First-principles data

Calculations on RbBrI6 [R-3m] with DFT (PBEsol) (remark: doubtful) yield a reflectance at 589 nm of 42.70 %, a refractive index at 589 nm of 3.765 and an extinction coefficient at 589 nm of 1.892.

Calculations on a two-dimensional (2D) nanosheet of GdI3 with HISS yield a calculated band gap of 3.01 eV.